| formula | system | functional | remark | result | measured |
|---|---|---|---|---|---|
| (010)-oriented ScSi contact on (001)-oriented silicon, with aluminum substituted for silicon at the interface | 1.69×10¹⁴/cm² | HSE06 | a nearly equal site gives another shift; the Fermi level reaches a band edge; a lone dopant may differ; an idealized interface; the same calculation in r2SCAN failed its lab check | Schottky barrier height for electrons 0.10 eV; SBH for holes 1.05 eV | - |
| interface between amorphous La0.9Si0.1O1.55 and GaAs | - | r2SCAN with hybrid band edges | a learned potential made the glass; this method failed its lab check | ΔE_c (barrier for electrons) 2.08 eV; ΔE_v (barrier for holes) 2.129 eV | - |
| TiO2-terminated SrTiO3(001) with a Pt3Sn(111) overlayer | - | r2SCAN+rVV10 with HSE06 band edges | - | φ_Bn 0.82 eV | - |
| orthorhombic Sb2S3(100) covered by NaCl-type HoS(100) | - | r2SCAN+rVV10 with HSE06 band edges | this method failed a lab check: a barrier's change between two metals on one substrate; 4f levels left out | φ_Bn 0.14 eV; φ_Bp 1.65 eV | - |
| layered boron nitride-structured BN(0001) with a CoAl(110) overlayer | - | r2SCAN+rVV10 with HSE06 band edges | - | φ_Bn 3.74 eV | - |
| rhombohedral NaHF2(01-12) covered by delafossite PtCoO2(01-12) | - | r2SCAN+rVV10 with HSE06 band edges | this method failed a lab check: a barrier's change between two metals on one substrate | φ_Bn 3.95 eV; φ_Bp 5.46 eV | - |
| LiTaO3(10−10) with a Nb(110) overlayer | - | r2SCAN+rVV10 with HSE06 band edges | - | φ_Bn 0.83 eV | - |
| interface between amorphous Sc2O3 and GaN | - | r2SCAN with hybrid band edges | a learned potential made the glass; this method failed a lab check: barrier for electrons | ΔE_c (barrier for electrons) 1.555 eV | the interface of GaN with Sc2O3: conduction band offset = 2.1 eV (Sc2O3's edge is the higher, plasma-enhanced MBE film, XPS) |
| TiRh3 on AlGaSb2(001) | - | r2SCAN with HSE06 band edges | this method failed its lab check | φ_Bn 0.46 eV; φ_Bp 0.38 eV | - |
| Rh on a SiGe(001) substrate | - | r2SCAN with HSE06 band edges | - | φ_Bn 0.74 eV; φ_Bp 0.29 eV | - |
| VIr on an InP(110) substrate | - | r2SCAN with HSE06 band edges | this method failed its lab check | φ_Bn 0.41 eV; φ_Bp 0.92 eV | - |
| Fm-3m Cu(100) on Pnma NdScO3(101) | - | r2SCAN+rVV10 with HSE06 band edges | this method failed a lab check: a barrier's change between two metals on one substrate; 4f levels left out | φ_Bn 3.08 eV; φ_Bp 3.04 eV | - |